| formula | case | theory | remark | lower limit of log10 of the uptake rate on TiSi2(001) over that on SiO2 at 150 °C | lower limit of log10 of the uptake rate on TiSi2(001) over that on SiO2 at 250 °C | lower limit of log10 of the uptake rate on TiSi2(001) over that on SiO2 at 350 °C | upper-bound log10 uptake-rate ratio TiSi2(001)/SiO2 at 150 °C | upper-bound log10 uptake-rate ratio TiSi2(001)/SiO2 at 250 °C | upper-bound log10 uptake-rate ratio TiSi2(001)/SiO2 at 350 °C |
|---|---|---|---|---|---|---|---|---|---|
| adsorbate-free C54-TiSi2(001) with respect to amorphous SiO2 with 4.1 surface OH groups/nm² | initial uptake of tricarbonyl(trimethylenemethane)ruthenium after the inhibitor butanethiol (100 Pa; a layer with a one-molecule gap in each cell wherever it stays), precursor at 10 Pa | transition-state theory on optB88-vdW//r²SCAN+rVV10 (no better than guessing on published processes) | r2SCAN+rVV10 missed its lab check on sticking probabilities; first steps on ideal surfaces, not a film's selectivity; one patch of a glass that a learned potential made; the limits are for a further step that takes 1 s or no time; the reference surface relaxed to a lower form; the slab has a lower form; this approach missed its lab check on selectivity; uptake on TiSi2(001) is rough | -14.9 | -12.3 | -10.4 | -10.9 | -6.8 | -3.8 |